DFT results

HISS gives a Mg-on-Pd substitution (Mg$_{\mathrm{Pd}}$) in B2 CuPd (Pm-3m) (substituted fraction x = 1/16) a mean density of states in a window of roughly ±0.4 eV centred on E$_F$ of 0.184 states/eV per atom.